DFT results

| formula | symmetry | theory | electronic permittivity | refractive index | birefringence | reflectance below the gap | electronic polarisability [Å³ per formula unit] |
|---|---|---|---|---|---|---|---|
| CaF$_{6}$Sn | Fm$\bar{3}$m | HSE06 hybrid DFT | 1.79 | 1.34 | 0.000 | 0.021 | 7.47 |